First-principles data

O vacancy with added H and OH near the interface of HfO2/SiO2 on Si(001), 0.1 Å into the amorphous SiO2 from interface 1, the upper (001) face of Si against SiO2 / DFT (r2SCAN) (remark: one site in one model; a lower structure may be missing; not checked against measurements) / binding energy (positive if bound) relative to a free H atom and a free OH radical (charge 0 before and after): 6.19 eV / binding energy (positive if bound) relative to a free H atom and a free OH radical (Fermi level at the VBM of Si): 6.19 eV / binding energy (positive if bound) relative to a free H atom and a free OH radical (Fermi level at mid-gap of Si): 6.19 eV / binding energy (positive if bound) relative to a free H atom and a free OH radical (Fermi level at the CBM of Si): 6.19 eV